{"formula": "monoclinic Ga11LaO20Sr2", "sg": "Cm", "xc": "r2SCAN+rVV10, averaged at 300 K", "average hole effective mass [m_0]": 4.94}
{"formula": "A15 Zr3Au", "sg": "Pm-3n", "case": "(221) surface", "xc": "r2SCAN", "specific surface energy [J/m²]": 1.90}
{"formula": "one-dimensional long-period superstructure PdCu3", "sg": "P4/mmm", "xc": "r2SCAN", "bulk modulus [GPa]": 169}
{"formula": "trigonal Ga2OSc6", "sg": "P-3m1", "xc": "r2SCAN+rVV10", "E_form [eV atom⁻¹]": -1.10}
{"formula": "Chevrel-phase LaMo6Se8", "xc": "r2SCAN", "remark": "the magnetic order is undecided", "largest atomic magnetic moment [μ_B]": 0.06, "magnetization [T]": 0.02, "spin polarization ratio at the Fermi energy (absolute value) [%]": 14}
{"formula": "tetragonal As2CuGa3Se2", "sg": "P-4m2", "case": "neutral selenium vacancy, Se-rich", "xc": "r2SCAN", "formation energy [eV]": 3.10}
{"formula": "perovskite LuNdO3", "xc": "r2SCAN", "remark": "4f moments left out", "net spin moment [μB per atom]": 0.00}
{"formula": "monoclinic S2Sb", "sg": "C2/m", "xc": "r2SCAN+rVV10", "modulus of rigidity [GPa]": 17, "E-modulus [GPa]": 42}
{"formula": "tetragonal BeCd3S4", "sg": "I-42m", "xc": "r2SCAN", "modulus of rigidity [GPa]": 25, "E-modulus [GPa]": 66}
{"formula": "monoclinic O6PbTi2", "sg": "C2/m", "xc": "py-sc-fermi, on r2SCAN's energies with HSE06's band edges", "remark": "or less", "base-10 logarithm of the hole carrier concentration per cubic centimeter at 300 K": 0.00}
{"formula": "orthorhombic CdSeTe4Zn4", "sg": "Imm2", "case": "tungsten substitutional on cadmium", "xc": "the study of a defect (r2SCAN+rVV10, against HSE06's band edges)", "formation energy of the defect with the Fermi level at mid-gap, under growth conditions that favour it [eV]": 3.76, "defect formation energy E_f (most stable site, E_F at mid-gap, growth conditions favoring the defect) [eV]": 3.76}
{"formula": "PbMg(BO3)2", "sg": "R-3", "xc": "r2SCAN+rVV10", "bulk modulus [GPa]": 143}